First-principles data

Within GGA-PBEsol, Nb2CSn (P63/mmc) (on the lattice of Nb2CAs) is found to have a mean distance to the closest neighbouring atom of 2.303 angstrom and a mean Sn-site bond distance (CN = 6) of 2.732 angstrom.
vanadium sulfide (V3S2) (R32) (on the lattice of Ni3S2) was studied in GGA-PBEsol, where its mean distance to the closest neighbouring atom equals 2.161 angstrom and its mean V-site bond distance (CN = 8) equals 2.395 angstrom.
intermetallic MoCu2Al (F-43m) (on the lattice of NiCu2Al) was studied in GGA-PBEsol, where its mean distance to the closest neighbouring atom equals 2.466 angstrom and its mean Mo-site bond distance (CN = 8) equals 2.466 angstrom.
chalcopyrite ZnSiAs2 (on the lattice of ZnGeAs2) was studied in GGA-PBEsol, where its mean distance to the closest neighbouring atom equals 2.425 angstrom and its mean Si-site bond distance (CN = 4) equals 2.406 angstrom.